Simulation summary

With DFT-PBE, we obtain for a sheet of InTe (on the lattice of InSe) an electron affinity of 3.45 eV.